{"formula": "bare monoclinic HfO2(-111)", "case": "surface Hf atom (bonded to 6 O, and to I of the adsorbate; 1.3 Å below the adsorbate-free surface's top heavy atom) beside reacted HI (split into I (on Hf) and H (on O)), coverage 0.76 per nm²", "xc": "r2SCAN+rVV10", "remark": "other products may be lower", "minimum bond distance r_min(Hf–O) [Å]": 2.05, "Hf-O bond length (max) [Å]": 2.21, "length of the Hf-I bond to the adsorbed species [Å]": 2.96}